First-principles data

| formula | symmetry | system | theory | result |
|---|---|---|---|---|
| Hg5Se4Te | R3m | +3% biaxial strain in the (0001) plane | SOGGA11 | volume per atom 35.3 A^3/atom |
| trigonal Co1 Ni1 Pt1 | P3m1, No. 156 | biaxially strained by -1.5% in the (112̄0) plane | DFT (PBEsol) | computed bandgap 0.00 eV |
| tetragonal Co1 Li1 Rb1 Se2 | I4̄m2, No. 119 | lattice fixed to that of RbLiCdSe₂ | DFT (PBEsol) | mean density of states in a window of roughly ±0.2 eV centred on E_F 0.538 states/eV per atom; spin polarization ratio near the Fermi energy -68.61 %; isotropic shear modulus μ (Hill approximation) 9.53 GPa; VRH Young's modulus 23.15 GPa; C11 44.26 GPa; C12 -0.23 GPa |
| cubic Mg1 Ni4 Zr1 | F4̄3m, No. 216 | - | r2SCAN meta-GGA | ν_VRH 0.299; longitudinal acoustic velocity (polycrystalline average) 6.037 km s⁻¹; transverse acoustic velocity v_T in polycrystalline form 3.234 km s⁻¹; Debye temperature (elastic) 455.9 K |